Simulation summary

According to HSE06 + SOC, n-type carriers in FeAl3 in #136 has a Seebeck coefficient at 900 K and a carrier concentration of 1e+18 cm⁻³ of 135 μV/K, a Seebeck coefficient at 900 K and a carrier concentration of 1e+19 cm⁻³ of -309 μV/K, a Seebeck coefficient at 900 K and a carrier concentration of 1e+20 cm⁻³ of -338 μV/K and a Seebeck coefficient at 900 K and a carrier concentration of 1e+21 cm⁻³ of -176 μV/K.
According to HSE06 + SOC, holes in LuBiO4 in #15 has a Seebeck coefficient at 900 K and a carrier concentration of 1e+18 cm⁻³ of 844 μV/K, a Seebeck coefficient at 900 K and a carrier concentration of 1e+19 cm⁻³ of 645 μV/K, a Seebeck coefficient at 900 K and a carrier concentration of 1e+20 cm⁻³ of 448 μV/K and a Seebeck coefficient at 900 K and a carrier concentration of 1e+21 cm⁻³ of 258 μV/K.
According to r2SCAN + SOC, n-type carriers in TiS3 in #63 (remark: The undoped crystal's own electrons and holes change the coefficient by 10 μV/K or more up to 10¹⁹ per cm³ at 600 K and up to 10²⁰ at 900 K, and the second set's often at heavier doping and lower temperature too. Those values, of which some even have their sign reversed, hang on the gap, and on giving electrons and holes the same relaxation time. r2SCAN usually makes a gap too narrow. HSE06 gives these bands a gap of 1.00 eV) has a Seebeck coefficient at 900 K and a carrier concentration of 1e+18 cm⁻³ of 8 μV/K.
At the r2SCAN + SOC level, holes in Ba3(BO3)P in P63/mmc shows a Seebeck coefficient at 900 K and a carrier concentration of 1e+21 cm⁻³ of 124 μV/K.
According to r2SCAN + SOC, electrons in Sr2SnS3F2 in Pnma has a Seebeck coefficient at 900 K and a carrier concentration of 1e+18 cm⁻³ of -634 μV/K, a Seebeck coefficient at 900 K and a carrier concentration of 1e+19 cm⁻³ of -436 μV/K, a Seebeck coefficient at 900 K and a carrier concentration of 1e+20 cm⁻³ of -245 μV/K and a Seebeck coefficient at 900 K and a carrier concentration of 1e+21 cm⁻³ of -89 μV/K.
At the r2SCAN + SOC level, electrons in GeOF2 in Pnna shows a Seebeck coefficient at 900 K and a carrier concentration of 1e+21 cm⁻³ of -57 μV/K.
At the HSE06 + SOC level, holes in BaNiF6 in R-3m shows a Seebeck coefficient at 900 K and a carrier concentration of 1e+18 cm⁻³ of 835 μV/K, a Seebeck coefficient at 900 K and a carrier concentration of 1e+19 cm⁻³ of 637 μV/K, a Seebeck coefficient at 900 K and a carrier concentration of 1e+20 cm⁻³ of 439 μV/K and a Seebeck coefficient at 900 K and a carrier concentration of 1e+21 cm⁻³ of 247 μV/K.
At the r2SCAN + SOC level, holes in 10H-ZnS shows a Seebeck coefficient at 900 K and a carrier concentration of 1e+21 cm⁻³ of 156 μV/K.
At the HSE06 + SOC level, holes in TlAlMo2O8 in #164 shows a Seebeck coefficient at 900 K and a carrier concentration of 1e+18 cm⁻³ of 816 μV/K, a Seebeck coefficient at 900 K and a carrier concentration of 1e+19 cm⁻³ of 618 μV/K, a Seebeck coefficient at 900 K and a carrier concentration of 1e+20 cm⁻³ of 420 μV/K and a Seebeck coefficient at 900 K and a carrier concentration of 1e+21 cm⁻³ of 224 μV/K.
According to HSE06 + SOC, electrons in Bi2Ge3Te6 in R-3m has a Seebeck coefficient at 900 K and a carrier concentration of 1e+18 cm⁻³ of 109 μV/K and a Seebeck coefficient at 900 K and a carrier concentration of 1e+19 cm⁻³ of 58 μV/K.
According to r2SCAN + SOC, holes in BaCaMgBi2 in Cmc21 (remark: The undoped crystal's own electrons and holes change the coefficient by 10 μV/K or more up to 10¹⁸ per cm³ at 300 K, up to 10¹⁹ at 600 K and up to 10²⁰ at 900 K, and the second set's often at heavier doping and lower temperature too. Those values, of which some even have their sign reversed, hang on the gap, and on giving electrons and holes the same relaxation time. r2SCAN usually makes a gap too narrow. HSE06 gives these bands a gap of 0.11 eV) has a Seebeck coefficient at 900 K and a carrier concentration of 1e+18 cm⁻³ of -6 μV/K.
According to HSE06 + SOC, n-type carriers in Bi3InTe6 in #160 has a Seebeck coefficient at 900 K and a carrier concentration of 1e+18 cm⁻³ of -57 μV/K.
At the HSE06 + SOC level, holes in Cu2O3 in Fdd2 (remark: The holes are so heavy that they may hop rather than move in bands, which the calculation assumes) shows a Seebeck coefficient at 900 K and a carrier concentration of 1e+18 cm⁻³ of 814 μV/K, a Seebeck coefficient at 900 K and a carrier concentration of 1e+19 cm⁻³ of 690 μV/K, a Seebeck coefficient at 900 K and a carrier concentration of 1e+20 cm⁻³ of 492 μV/K and a Seebeck coefficient at 900 K and a carrier concentration of 1e+21 cm⁻³ of 293 μV/K.
According to HSE06 + SOC, holes in BiSb3Te6 in R3m has a Seebeck coefficient at 900 K and a carrier concentration of 1e+18 cm⁻³ of 57 μV/K, a Seebeck coefficient at 900 K and a carrier concentration of 1e+19 cm⁻³ of 95 μV/K and a Seebeck coefficient at 900 K and a carrier concentration of 1e+21 cm⁻³ of 76 μV/K.
According to HSE06 + SOC, electrons in Ba3Ta2S8 in P2/m has a Seebeck coefficient at 900 K and a carrier concentration of 1e+21 cm⁻³ of -27 μV/K.
According to HSE06 + SOC, n-type carriers in Bi2Sb2Te3Se3 in #160 has a Seebeck coefficient at 900 K and a carrier concentration of 1e+18 cm⁻³ of 25 μV/K and a Seebeck coefficient at 900 K and a carrier concentration of 1e+19 cm⁻³ of -12 μV/K.